Simulation summary

compound  method  remark  result
iron-cobalt-niobium-phosphorus metallic glass (67 at.% Fe, 18 at.% Co, 8 at.% Nb and 7 at.% P)  r2SCAN meta-GGA  a learned potential made the glass  specific mass 7.78 g cm⁻³
amorphous Si84Al16 oxynitride with 59% N  r²SCAN+rVV10  a learned potential made the glass  Cahill-Pohl minimum thermal conductivity at 300 K 1.5 W/(m·K); Cahill-Pohl minimum thermal conductivity at high temperature 2.1 W/(m·K); longitudinal sound velocity vl 9.09 km/s; shear wave velocity 5.18 km/s